Calculated properties

Within r2SCAN+rVV10, Sc3Mg3In2 (space group R3m) is found to have a net spin moment of 0.1 μ_B/atom.